{"formula": "MnFe3Ni12", "sg": "P4/mmm", "xc": "DFT (r2SCAN)", "net spin moment [μB/atom]": 1.35}
{"formula": "Sr3Ru2O7", "sg": "I4/mmm", "xc": "DFT (PBEsol)", "net spin moment [μB/atom]": 0.29}
{"formula": "alpha-cristobalite SiO2", "sg": "P41212", "xc": "DFT (PBEsol)", "a-axis lattice constant [Å]": 5.046, "c-axis length [Å]": 7.036, "mass density [g cm⁻³]": 2.227, "average nearest-neighbor distance [Å]": 1.620, "expt.": "a = 4.97, c = 6.93 Å (low cristobalite), density = 2.3 g/cm³ (cristobalite, listed as specific gravity)"}
{"formula": "arsenic monosulfide", "sg": "No. 15", "xc": "r²SCAN+D3(BJ)", "minimum distance from As to any other atom [Å]": 2.228}
{"formula": "Ti4Cu5Pt", "sg": "No. 156", "xc": "hybrid DFT (HSE06)", "DOS near EF (about ±0.2 eV) [states/eV per atom]": 0.575}
{"formula": "RhCaO6Br", "sg": "No. 149", "case": "-1.2% biaxial strain in the (0001) plane", "xc": "DFT (r2SCAN)", "remark": "doubtful: two programs disagree under PBEsol", "calculated Eg [eV]": 0.96}
{"formula": "AuPd2Nb", "sg": "No. 166", "xc": "PET-MAD-S 1.6 (machine-learned potential)", "formation energy [eV per atom]": -0.16}
{"formula": "GaCoVRu", "sg": "No. 216", "xc": "DFT (LDA)", "mean atomic volume [Å^3/atom]": 12.1}
{"formula": "CoIrScGe", "sg": "No. 216", "case": "at 10 GPa", "xc": "PET-OMat-S (machine-learned potential)", "mean atomic volume [Å^3/atom]": 13.9}
{"formula": "moissanite-6H (silicon carbide)", "xc": "TM", "remark": "doubtful: the result may have an error that comes from the set-up or the analysis", "harmonic mean of the directional hole effective masses [m_e]": 0.631, "expt.": "hole mass = 1 m_e (6H, single overall value)"}
{"formula": "Bi4As2S3", "sg": "No. 164", "xc": "SevenNet-l3i5+D3(BJ) (machine-learned potential)", "bulk modulus B [GPa]": 45}
{"formula": "Bi3SbV4O16", "sg": "No. 3", "case": "+0.8% biaxial strain in the (100) plane", "xc": "DFT (r2SCAN)", "a-axis lattice constant [Å]": 4.986, "b [Å]": 12.10, "c-axis length [Å]": 5.341, "mass density [g cm⁻³]": 6.229, "average nearest-neighbor distance [Å]": 1.818, "shortest V–X distance (X in the first shell) [Å]": 1.665}
{"formula": "W2VSe4Te2", "sg": "P3m1", "xc": "PBEsol+DMFT", "largest screened d-shell local moment in the paramagnetic phase [μ_B]": 0.798, "max. instantaneous d moment [μ_B]": 2.026, "quasiparticle mass renormalization": 1.614}
{"formula": "Cr3Pt4", "sg": "I4/mmm", "xc": "DFT (PBEsol)", "mean atomic volume [Å^3/atom]": 13.4}
{"formula": "Sn3GeS4Se4", "sg": "No. 10", "xc": "rev-vdW-DF2", "remark": "doubtful", "effective mass of electrons [m_e]": 0.35}
{"formula": "Zn3AuCa", "sg": "No. 107", "xc": "PET-OMat-S (machine-learned potential)", "mean atomic volume [Å^3/atom]": 20.0}
{"formula": "CoIrSi", "sg": "No. 129", "xc": "DFT (PBEsol)", "formation energy [eV per atom]": -0.43}
{"formula": "Hg2Zn3STe4", "sg": "No. 160", "xc": "Stillinger-Weber (force field)", "remark": "without LO-TO splitting", "highest optical phonon frequency at Γ [1/cm]": 385}
{"formula": "Hg4Zn4Se7Te", "sg": "P3m1", "xc": "PET-OMat-S (machine-learned potential)", "elastic constant C44 [GPa]": 14.83, "Poisson's ratio (Voigt–Reuss–Hill average)": 0.335, "vL (polycrystal) [km/s]": 3.218, "aggregate shear-wave velocity VS [km/s]": 1.604, "Debye temperature from elastic constants [K]": 176.9}
{"formula": "AlNi5", "sg": "No. 59", "xc": "DFT (r2SCAN)", "vL (polycrystal) [km/s]": 6.343, "aggregate shear-wave velocity VS [km/s]": 3.395, "Debye temperature from elastic constants [K]": 510.4}
{"formula": "TiCuBaH6", "sg": "No. 216", "xc": "DFT (PBEsol)", "mass density [g cm⁻³]": 3.894, "average nearest-neighbor distance [Å]": 1.948, "a-axis lattice constant [Å]": 7.575, "mean Ba-site bond distance (CN = 12) [Å]": 2.679}
{"formula": "Sn4Au4YLa3", "sg": "No. 12", "xc": "BEEF-vdW", "DOS near EF (about ±0.4 eV) [states/eV per atom]": 0.497}
{"formula": "Pt3Al", "sg": "Pm-3m", "xc": "MEAM (force field)", "mean atomic volume [Å^3/atom]": 14.5}
{"formula": "Pt2SnNbS8", "sg": "No. 10", "xc": "DFT (LDA)", "remark": "doubtful: it relaxed to a cell whose proportions differ from the given one's by over 8%", "DOS near EF (about ±0.4 eV) [states/eV per atom]": 0.245}